DFT results

InGaSbAs (P3m1)
functional: MACE-MPA-0 (machine-learned potential)
remark: without LO-TO splitting
maximum zone-center phonon frequency (no LO-TO splitting): 223 1/cm

V2B3 (Cmcm), -1% biaxial strain in the (001) plane
functional: MACE-MPA-0 (machine-learned potential)
remark: without LO-TO splitting
maximum zone-center phonon frequency (no LO-TO splitting): 920 1/cm